With r2SCAN meta-GGA, we obtain for zirconium tungsten silicide (Zr2WSi2) (space group P4/mbm) (+2.4% (001) biaxial strain, out-of-plane dimension fixed) a density of states N(E) averaged over approximately EF ± 0.2 eV of 0.315 states/eV per atom, a strain energy per atom of 26.37 meV/atom and a mean in-plane stress σ∥ (positive = tensile) of 9.796 GPa.
With rev-vdW-DF2, we obtain for Ca2La2Pd2CuAg (space group Cm) (at 1.5 GPa) a density of states N(E) averaged over approximately EF ± 0.2 eV of 0.679 states/eV per atom.
With DFT (PBEsol), we obtain for ordered Cd0.125Zn0.875 (space group Fm-3m) a density of states N(E) averaged over approximately EF ± 0.2 eV of 0.316 states/eV per atom.
With DFT (PBEsol), we obtain for the Ba-Ag-Cu-Bi compound BaAgCuBi2 (space group P4/nmm) a density of states N(E) averaged over approximately EF ± 0.2 eV of 0.377 states/eV per atom.
Calculations on Nb2WS4Te2 (space group P3m1) with r²SCAN-L yield a density of states N(E) averaged over approximately EF ± 0.2 eV of 0.861 states/eV per atom.
Calculations on nickel diselenide (NiSe2) (space group P6_3mc) with DFT-LDA yield a density of states N(E) averaged over approximately EF ± 0.2 eV of 0.479 states/eV per atom, a GH of 17.71 GPa, a Young's modulus E in the Hill approximation of 48.98 GPa, a C11 of 154.7 GPa, a C12 of 69.55 GPa and a C13 of 37.90 GPa.
With PBEsol+SOC, we obtain for UGeSe (space group I4/mmm) (remark: doubtful) a density of states N(E) averaged over approximately EF ± 0.2 eV of 1.442 states/eV per atom, a maximum local spin moment of 1.251 Bohr magnetons and a maximum absolute m_orb over all atomic sites of 1.759 Bohr magnetons. In the lab, it shows an ordered moment of 0.3 μB (UGeTe type, for U).
With r2SCAN meta-GGA, we obtain for simple hexagonal germanium a density of states N(E) averaged over approximately EF ± 0.2 eV of 0.381 states/eV per atom and an average vF of 15.80 10⁵ m/s.
With r²SCAN+SOC, we obtain for vanadium(II) oxide (VO) (space group P-62m) (with the lattice vectors of TiO) (remark: doubtful: the run may have ended in a false, metastable or unconverged electronic or spin state) a density of states N(E) averaged over approximately EF ± 0.2 eV of 0.926 states/eV per atom and a maximum local spin moment of 1.191 Bohr magnetons.
With rev-vdW-DF2, we obtain for titanium manganese telluride (TiMnTe4) (space group P-3m1) (+1.5% equibiaxial strain in (0001)) a density of states N(E) averaged over approximately EF ± 0.2 eV of 0.633 states/eV per atom, a spin polarisation in the vicinity of the Fermi level of -24.14 %, a maximum local spin moment of 2.874 Bohr magnetons, a MAE per atom (> 0 for easy axis) of 0.346 meV/atom, a magnetocrystalline anisotropy constant K (K > 0 for an easy axis) of 2.126 MJ/m³ and a mL (most magnetic element) of 0.076 Bohr magnetons.
With r2SCAN meta-GGA, we obtain for Cu3AgIn5 (space group I-4m2) (+3% shear strain between [001] and [100]) a density of states N(E) averaged over approximately EF ± 0.2 eV of 0.308 states/eV per atom, a strain energy per atom of 1.502 meV/atom and a τ_shear of 0.784 GPa.
Calculations on the Sr-Ag compound Sr5Ag (space group P4/mmm) (+1% equibiaxial strain in (100)) with r2SCAN meta-GGA yield a density of states N(E) averaged over approximately EF ± 0.2 eV of 1.106 states/eV per atom, a strain energy per atom of 1.349 meV/atom and a mean in-plane stress σ∥ (positive = tensile) of 0.352 GPa.
With rVV10, we obtain for SiMnSe4 (space group C2/m) (+1% (100) biaxial strain, out-of-plane dimension fixed) a density of states N(E) averaged over approximately EF ± 0.2 eV of 0.233 states/eV per atom, a spin polarisation in the vicinity of the Fermi level of -13.22 %, a maximum local spin moment of 2.876 Bohr magnetons, a strain energy per atom of 1.938 meV/atom and a mean in-plane stress σ∥ (positive = tensile) of 1.435 GPa.
With HSE06+D3(BJ), we obtain for ZrTi2Se6 (space group C2/m) (-2% biaxial strain in the (001) plane) a density of states N(E) averaged over approximately EF ± 0.2 eV of 0.041 states/eV per atom.
With r2SCAN meta-GGA, we obtain for the Ta-Ni-Ga compound TaNiGa (space group Cmcm) (-1% equibiaxial strain in (010)) a density of states N(E) averaged over approximately EF ± 0.2 eV of 0.402 states/eV per atom, a strain energy per atom of 1.784 meV/atom and a mean in-plane stress σ∥ (positive = tensile) of -1.999 GPa.
With DFT (PBEsol), we obtain for the V-Al compound V3Al (space group P6_3/mmc) a density of states N(E) averaged over approximately EF ± 0.2 eV of 1.545 states/eV per atom.
Calculations on the W-Pt compound W3Pt (space group Pm-3n) with WC yield a density of states N(E) averaged over approximately EF ± 0.2 eV of 0.924 states/eV per atom.
With WC, we obtain for strontium platinum silver antimonide (Sr2Pt4AgSb3) (space group P-4m2) (-4.5% axial strain in the [001] direction) a density of states N(E) averaged over approximately EF ± 0.2 eV of 0.382 states/eV per atom.
Calculations on Ni3C (space group P6322) (+1.5% biaxial strain in the (10-10) plane) with DFT-LDA yield a density of states N(E) averaged over approximately EF ± 0.2 eV of 0.649 states/eV per atom.
With HSE06 hybrid DFT, we obtain for Hf2CSe (space group P63/mmc) a density of states N(E) averaged over approximately EF ± 0.2 eV of 0.135 states/eV per atom.
Calculations on GeTl2S4 (space group C2/m) with MS2 yield a density of states N(E) averaged over approximately EF ± 0.2 eV of 0.143 states/eV per atom.
Calculations on 1T-vanadium(IV) sulfide (at 4.5 GPa) with r²SCAN+D3(BJ) yield a density of states N(E) averaged over approximately EF ± 0.2 eV of 0.677 states/eV per atom and an average vF of 3.425 10⁵ m/s.
With r2SCAN meta-GGA, we obtain for scandium indium nitride (Sc6In2N) (space group Fm-3m) a density of states N(E) averaged over approximately EF ± 0.2 eV of 0.991 states/eV per atom.
With r²SCAN+rVV10, we obtain for niobium molybdenum sulfide (NbMoS4) (space group R3m) (at 1.5 GPa) a density of states N(E) averaged over approximately EF ± 0.2 eV of 0.431 states/eV per atom.